Crystal, Symmetry, Method, Unit-cell parameter a [Å], Unit cell dimension b [Å], Lattice parameter c [Å]
orthorhombic Zr2TiGeO8, Cmmm, hybrid DFT (HSE06), 6.551, 6.667, 6.192